| Compound | Functional | Remark | Bond dissociation energy at 0 K [eV] |
|---|---|---|---|
| Sn–O bond in gas-phase SnO | PBE0-D3(BJ)//ωB97X-D3(BJ) | not checked against measurements; an atom's spin-orbit lowering may be too small | 5.14 |
| the gas-phase dissociation In(OH) → In + OH | CCSD(T)//ωB97X-D3(BJ) | not checked against measurements | 4.04 |
| reaction SiFCl<sub>2</sub>(g) → SiFCl(g) + Cl(g) | ωB97M-V//ωB97X-D3(BJ) | not checked against measurements | 2.60 |
| gas-phase dissociation TaCl2(OEt) → TaCl(OEt) + Cl | PBE0-D3(BJ)//ωB97X-D3(BJ) | not checked against measurements; a ground state's spin is unsure | 4.76 |